Computed values

| Crystal | Symmetry | System | Method | Remark | Result |
|---|---|---|---|---|---|
| trigonal Mo₂W₂S₃Se₅ | P3m1 | vanadium incorporated on the Mo sublattice (site 1 of 2), 1/6 substitution | PBE+D3(BJ) | doubtful | net spin magnetisation per cell 0.227 μ_B; largest single-site spin moment (m_max) 0.061 μ_B |
| delta′-NbN | - | - | LAK | - | DOS near EF (about ±0.4 eV) 0.172 states/eV per atom |
| rhombohedral Zr₂GeSi₃N₈ | R-3m | - | r²SCAN | - | theoretical band gap 2.65 eV |
| Sn3GeO4 | I4mm | - | rVV10 | doubtful: the cell and its end members may not have kept one structure | ΔH_mix relative to SnO (P4/nmm) and GeO (P4/nmm) 6.036 meV per atom |
| rhombohedral AlGaNP (11-20) surface | R3m | d_slab = 5.1 Å | LDA | - | WF 4.63 eV |
| TiNbGe4 | Amm2 | - | PBE | - | theoretical band gap 0.00 eV |
| monoclinic Pt₃MoSSe₄Te₃ | Pm | - | rev-vdW-DF2 | - | ΔHf -0.13 eV/atom |
| Ag8SO3 | F-43m | - | PBE | - | harmonic average of the effective mass of holes over crystal directions 0.574 m0; highest Gamma-point phonon wavenumber of the calculated cell 534.4 cm⁻¹ |